First-principles data

At the PBEsol ΔSCF on r2SCAN+rVV10 geometries level, a surface Zn atom (bonded to 3 O, and to N of the adsorbate; 1.5 Å below the adsorbate-free surface's top heavy atom) beside intact adsorbed Ti(NMe2)4 on bare a-InGaZnO4 surface (adsorbed at an areal density of 0.86/nm²) (remark: its lab check passed, but had no case like this; one small patch, and a learned potential made the glass; at best metastable, as a reacted form is lower) shows an E_B(Zn 2p3/2) − E_B(substrate Zn 2p3/2) of -0.08 eV.